First-principles data

| Crystal | Symmetry | System | Method | Remark | Result |
|---|---|---|---|---|---|
| reactant complex of the gas-phase oxidative addition Cu(acac) + HI → CuH(acac)I | - | singlet; acac: acetylacetonate | r2SCAN-D4//ωB97X-D3(BJ) | not checked against measurements | enthalpy relative to the separated reactants at 298 K -86.3 kJ/mol |
| pristine p(2×2)-reconstructed Ge(100) with buckled dimers | - | C atom (bonded to 3 H and N; one of 2 alike) of intact adsorbed HNMe2, surface concentration Γ = 0.78 nm⁻² | PBEsol ΔSCF on r2SCAN+rVV10 geometries | not checked against measurements | carbon 1s core-electron binding-energy shift relative to C bonded to 3 H and N in gaseous HNMe2 -0.41 eV |
| bare (110)-oriented niobium surface | - | ordered monolayer of the phosphonic acid C12H27O3P (R-PO(OH)2 → RPO3H* + ½ H2, R = dodecyl), molecules packed at 4.34 per nm², 1 to a cell | rev-vdW-DF2 | - | tail gauche bond count 0 per cell; mean count of surface attachment bonds 4 per molecule; average adsorbate–substrate bond length d(O–Nb) 2.32 Å |
| bare (111)-oriented palladium surface | - | Si atom (in Cl3Si; bonded to 3 Cl, and to 3 Pd of the surface) of reacted SiCl4 (split into Cl3Si (on Pd) and Cl (on Pd)), surface concentration Γ = 0.95 nm⁻² | RPBE ΔSCF on r2SCAN+rVV10 geometries | its lab check passed, but had no case like this; other products may be lower | EB(Si 2p3/2) (EF = 0, calibrated to one experimental line) 101.04 eV |
| Fe_5 cluster on α-cristobalite SiO2(101) (2.4 OSiMe3/nm², 2.4 OH/nm²) | - | most stable configuration found, no reaction with the surface | DFT (PBEsol) | the same calculation in r2SCAN+rVV10 missed its lab check; may include a change of the surface itself; an atom lies within the surface; rests on an intact structure that is metastable against reacting with the surface | energy per atom relative to the bulk metal 2.55 eV; average binding energy per atom of the supported cluster, free-atom reference (positive = bound) 3.10 eV; energy cost of dividing into two surface-bound clusters with 3 and 2 atoms 3.95 eV |
| m-hafnium oxide | - | complex of substitutional Sn on the Hf site and N in an interstitial position, charge +2, spin 1/2, about C1 symmetry, nucleus: N with 2 O at 1.34 to 1.37 Å and 4 Hf at 2.38 to 2.94 Å, part of the defect and with the most spin | r2SCAN on HSE06 geometries | in a test radical the isotropic part was over 25% off the all-electron value | ¹⁴N isotropic hyperfine coupling constant 61.2 MHz; axial part b of the ¹⁴N hyperfine interaction (A∥ = a_iso + 2b) 42.4 MHz |
| 4H-silicon carbide | P63mc | complex of antisite C on the Si sublattice and substitutional vanadium on the Si site, 4H polytype, charge 0, C1 symmetry, local vibrational mode: the 4th highest of 6, mostly of atoms other than the defect's C, in a phonon gap | DFT (r2SCAN) | - | normalised kinetic energy distribution (KED) weight of the C atom contributing more to the mode out of 2 nearby 0.25; modal kinetic energy fraction (one C at 1.69 Å from the defect C) 0.13; fractional contribution of a nearby carbon atom to the kinetic energy of the mode (lesser of 2 such contributions) 0.11; modal kinetic energy fraction (one C at 1.63 Å from the defect C) 0.08; modal kinetic energy fraction (one C at 1.67 Å from the defect C) 0.07; fractional contribution of the defect's carbon atom to the kinetic energy of the mode 0.06 |
| six-coordinate site of α-AlF3(01-12) | - | ligand transfer F* + Ga(NMe2)3 → NMe2* + GaF(NMe2)2, which hands NMe2 to a top Al atom (originally bonded to 6 F), lateral cell area of 1.92 nm² | r2SCAN+rVV10 | - | r(N–Al) for the newly formed bond, product 2.02 Å |
| Sc-doped Σ3(110) twist grain boundary in bcc molybdenum | - | 0.84 nm² per solute atom | DFT (r2SCAN) | not checked against measurements | E_seg^FS (substitutional site in bulk Mo → most stable site on either fracture surface, negative = bound) -1.09 eV |
| wurtzite GaN | P63mc | Zn on Ga's site next to a vacancy of Ga, net spin 2 μB at charge -2 and 1 μB at charge -3, in a metastable form at charge -3 | hybrid DFT (HSE06) | the pair isn't bound at some charges | (−3/−2) defect level above the top of the valence band 2.22 eV; (−3/−2) defect level below the bottom of the conduction band 0.99 eV |
| F diffusion toward the bulk at the tetragonal MoSi2(112) surface with Si termination | - | adsorbed fluorine at 9.7 atoms per nm² (8 per cell), only the most loosely bound atom below the surface, moving from its most favorable site at most 2.15 Å deep to the most favorable one between 2.15 and 4.3 Å deep | BEEF-vdW + harmonic transition-state theory on rescaled rev-vdW-DF2 geometries and vibrations | not checked against measurements; a whole plane shifted sideways, so it may depend on the slab's size; a lower route may have been missed | log10 k (k in s⁻¹) at 200 °C -0.9; log10 k (k in s⁻¹) at 300 °C 1.5; log10 k (k in s⁻¹) at 400 °C 3.2 |
| reaction Al(N(CH3)2)* + H* → Al* + HN(CH3)2* on Al-terminated D023-ZrAl3(110) | - | - | RPBE//rev-vdW-DF2 | the saddle is only one stage's, and another may be higher; DFT didn't follow the whole path | transition-state energy relative to the separately adsorbed reactants 1.44 eV |
| amorphous Ga-Zn oxide (Ga:Zn = 5:1) | - | Ga atom (bonded to 4 O at 1.82 to 1.88 Å), defect-free, quenched sample 8 | HSE06 on r2SCAN geometries | such values missed their lab check; a learned potential made the glass | ⁷¹Ga quadrupolar coupling constant C_Q 13.2 MHz |
| protonolysis reaction Ta(CH3)2Cl2I(g) + HI(g) → Ta(CH3)Cl2I2(g) + CH4(g) | - | - | r2SCAN-D4//ωB97X-D3(BJ) | the same calculation in ωB97M-V missed its lab check on transition metals' reaction enthalpies | enthalpy change of the reaction at 298 K -129.7 kJ/mol |
| [TiO(H2O)5]^2+ + C6H5NO2 <=> [TiO(C6H5NO2)(H2O)4]^2+ + H2O (aqueous) | - | ligand, in any protonation state: picolinate | PBE0-D3(BJ)/SMD//B3LYP-D4 with no outer waters | not checked against measurements, and ωB97M-V/SMD's mean absolute error on binding constants is 9.3 log units | decimal logarithm of the equilibrium constant K at 25 °C 4.7 |
| Wulff-shaped particle of α-PbO2-type (Pbcn) GeO2 | - | chemical potential of water -1.0 eV, referenced to the energy of a free H2O molecule at 0 K, from bulk and surface energies alone | PBEsol on r2SCAN+rVV10 geometries | the same calculation in r2SCAN+rVV10 missed its lab check; rough under about 2 nm | equivalent sphere diameter below which it is more stable than the rutile (P42/mnm) phase (at that phase's density) 1.9 nm |
| β-gallium oxide | - | complex of substitutional C on the O site and substitutional Li on the Ga site, charge state +2, on the O site coordinated by 3 Ga at 1.84–1.94 Å, the O site coordinated by 4 Ga at 1.87–2.07 Å and the Ga site coordinated by 6 O at 1.94–2.08 Å | DFT (r2SCAN) | such values missed their lab check, which had only other elements | initial-state Ga 2p core-level shift (CLS, binding-energy scale) from pristine bulk for one atom in the shell 3.7 Å from the defect center, higher in value of the shell's 2 site classes 0.98 eV |
| Mn single adatom on one-layer MoS2, 3% biaxial stretch | - | - | transition-state theory on PBEsol with r2SCAN+rVV10's prefactor | the same calculation in r2SCAN+rVV10 missed its lab check on barriers; functionals disagree on its spin | surface-diffusion hop rate per path, lowest-barrier direction, 25 °C 1.1 s⁻¹; surface-diffusion hop rate per path, lowest-barrier direction, 100 °C 340 s⁻¹; surface-diffusion hop rate per path, lowest-barrier direction, 250 °C 240000 s⁻¹; surface-diffusion hop rate per path, lowest-barrier direction, 400 °C 9.1e+06 s⁻¹ |
| α-germanium telluride | R3m | C in an interstitial position, best-case growth conditions for incorporation, μ_C = 0 eV with the elemental standard state as zero | r2SCAN+rVV10 with HSE06 band edges | a lower state may be missing; the defect may not keep this charge in a larger cell; not checked against measurements | defect formation energy of the -3 charge state for EF at the valence band edge 4.82 eV; defect formation energy of the -4 charge state for EF at the valence band edge 5.71 eV |
| O on N's site with added H near the interface of Si3N4 on the polar faces of Al0.25Ga0.75N | - | site in Al0.25Ga0.75N, distance to interface 1 = 4.1 Å, Al0.25Ga0.75N(0001) metal face next to Si3N4 | DFT (r2SCAN) | one site in one model; the passivant doesn't stay bonded at the defect; its depth differs with its charge; the same calculation in HSE06 missed its lab check | (+2/0) charge transition level above the VBM of Al0.25Ga0.75N 1.59 eV |
| amorphous In-Zn oxide (In:Zn = 1:2) | - | O atom (bonded to 2 In and 2 Zn at 1.94 to 2.17 Å), defect-free, quenched sample 3 | HSE06 on r2SCAN geometries | such values missed their lab check; a learned potential made the glass | ¹⁷O NMR quadrupolar coupling parameter C_Q -1.78 MHz |
| amorphous oxide of Ga and Zn in the atomic ratio 1:1 | - | O atom (bonded to 1 Ga and 3 Zn; 3.04 Å from the defect) at an O vacancy (charge 0; the missing O was bonded to 2 Ga and 1 Zn; nearest metals Ga at 1.5 Å, Ga at 1.7 Å, Zn at 2.5 Å, Ga at 3.5 Å and Ga at 3.8 Å) | DFT (r2SCAN) | not checked against measurements; a learned potential made the glass; with the core hole its sign may differ | initial-state oxygen 1s core-electron binding energy minus its mean value in the film without defects 0.41 eV; initial-state contribution to the O 1s binding energy shift, referenced to the same atom with no defect present -0.13 eV |
| perovskite SrHfO3 with 4 Sn for Hf in 8 formula units | - | one quasi-random cell, stress-free, space group P-1 | DD-PBE0 on r2SCAN+rVV10 geometries | not checked against measurements | calculated band gap 5.58 eV |
| TiN(111), with a full layer of NH in the places of the next N | - | C atom (in C6H18N3Ti; bonded to 3 H and C; one of 2 alike) of the adsorbed product of the step N-Ti(NEtMe)3* + NH3 → N-Ti(NH2)(NEtMe)2* + HNEtMe (earlier: Ti(NEtMe)4 binds at N-H and loses NEtMe as HNEtMe), coverage 1.08 per nm² | PBEsol ΔSCF on r2SCAN+rVV10 geometries | not checked against measurements; an idealized termination; the product may have lower forms; the hole is probably overscreened in this small cell; a charge-transfer final state, so the main line may lie higher | core-level C 1s binding-energy shift (relative to C bonded to 3 H and C in gaseous Ti(NEtMe)4, after adding the adsorbate-free surface's work function) -1.67 eV |
| amorphous mixed oxide of indium, gallium and zinc in the atomic proportions 2:1:3 | - | O atom (bonded to 2 In, 1 Ga and 1 Zn; 3.84 Å from the defect) at interstitial H (charge +1; as a hydroxyl; nearest metals Zn at 2.4 Å, Ga at 2.4 Å, In at 2.4 Å, Zn at 2.6 Å and In at 2.7 Å) | DFT (r2SCAN) | such values missed their lab check; a learned potential made the glass; includes a lasting rearrangement of the glass | ¹⁷O NMR quadrupolar coupling parameter C_Q 2.53 MHz; electric-field-gradient (EFG) asymmetry η 0.61 |
| amorphous oxide of In and Zn in the atomic ratio 1:1 | - | Zn atom (bonded to 4 O; 3.60 Å from the defect) at interstitial H (charge +1; as a hydroxyl; nearest metals Zn at 2.3 Å, Zn at 2.3 Å, Zn at 2.6 Å, Zn at 2.9 Å and In at 3.0 Å) | DFT (r2SCAN) | not checked against measurements; a learned potential made the glass; without the cell's charged background, about 0.2 eV higher per unit of positive charge; with the core hole its sign may differ | initial-state zinc 1s core-electron binding energy minus its mean value in the film without defects 0.09 eV; initial-state contribution to the Zn 1s binding energy shift, referenced to the same atom with no defect present -0.01 eV |
| NbBr5(a) → NbBr4(a) + Br(a) on Si-terminated NbSi2(10-12) predosed to a coverage of 16.9 Nb atoms/nm² | - | simulation cell of 1.53 nm² in the surface plane | harmonic transition-state theory on optB88-vdW//rev-vdW-DF2 | the same calculation in rev-vdW-DF2 missed its lab check on clean surfaces' barriers; the surface itself rearranges; a bond is so stretched that an adsorbate may be little more than its pieces; the layer rearranges into a lower form than its reference; an adsorbed state may be short-lived; it may split as it lands; counts from the reactant's rearranged layer; the layer is metastable; only an estimate, as no saddle converged; may be too fast, as any rise to the separated fragments isn't counted | log10(k1/s⁻¹), forward step, T = 200 °C 12.1; log10(k1/s⁻¹), forward step, T = 300 °C 12.1; log10(k1/s⁻¹), forward step, T = 400 °C 12.2 |
| zinc-blende ZnS | F-43m | P in an interstitial position | G0W0@r2SCAN + r2SCAN relaxation energies | a lower state may be missing; the host's gap may be too narrow; not converged with the cell's size; not checked against measurements | (0/+1) defect level above the top of the valence band 1.75 eV; acceptor ionization energy (−1/0) 2.37 eV |
| gaseous BCl(OEt) | - | name: chloro(ethoxo)boron | G0W0@ωB97X-D3(BJ)//ωB97X-D3(BJ) | not checked against measurements | binding energy of occupied level 7 counted down from the HOMO, degenerate levels counted once 13.0 eV; binding energy of occupied level 8 counted down from the HOMO, degenerate levels counted once 14.2 eV; binding energy of occupied level 9 counted down from the HOMO, degenerate levels counted once 14.7 eV; binding energy of occupied level 10 counted down from the HOMO, degenerate levels counted once 14.9 eV; binding energy of occupied level 11 counted down from the HOMO, degenerate levels counted once 15.3 eV; binding energy of occupied level 12 counted down from the HOMO, degenerate levels counted once 15.7 eV |
| H at an O vacancy near the interface of HfO2/SiO2 on Si(001) (structural model 2) | - | in amorphous SiO2, 2.6 Å from interface 1, where the upper (001) face of Si meets SiO2 | HISS | one site in one model; shallow levels aren't counted | thermodynamically stable charge state with the Fermi level at the Si valence band maximum 1 e; equilibrium charge state at EF = EC in Si -1 e |
| P4mm PbTiO3(001) ferroelectric capacitor with SrO-terminated SrRuO3(001) top and bottom electrodes in short circuit | - | 17 cation planes thick, ending in TiO2, cubic perovskite SrRuO3 strained to fit the film, abrupt single-domain model, with Nb in place of all the outermost cations at its top interface, polarized away from the top interface, reached by spontaneous reversal from the opposite polarity | RPBE on r2SCAN+rVV10 geometries | not checked against measurements; sensitive to the k-mesh; carriers spilled into the film in r2SCAN+rVV10, so barriers and fields reflect a pinned band edge, not the interface; electrons in the film probably pin an interface's barrier; sensitive to spin in the reference capacitor; a band edge is near the Fermi level in r2SCAN+rVV10, so carriers may spill into the film in the reference capacitor | shift of the top interface's electron barrier from the stoichiometric interface's (with the stoichiometric capacitor polarized the opposite way) 0.39 eV |
| hydroxylated monoclinic ZrO2(-111) surface (4.5 bridging OH/nm²) | - | C atom (in C7H10NZr; bonded to 2 H, N and Zr) of the adsorbed product of the step O-Zr(C5H5)(NMe2)2* → O-Zr(C5H5)(NMeCH2)* + HNMe2 (earlier: ZrCp(NMe2)3 binds at O-H and loses NMe2 as HNMe2), surface concentration Γ = 0.75 nm⁻² | r2SCAN ΔSCF on r2SCAN+rVV10 geometries | not checked against measurements; the product may have lower forms | XPS chemical shift of C 1s relative to carbon bonded to 3 H and N in gaseous cyclopentadienyl tris(dimethylamino)zirconium -2.79 eV; initial-state part of the C 1s shift (relative to C bonded to 3 H and N in gaseous ZrCp(NMe2)3) -0.87 eV; final-state (screening) part of the C 1s shift relative to C bonded to 3 H and N in gaseous ZrCp(NMe2)3 -1.92 eV |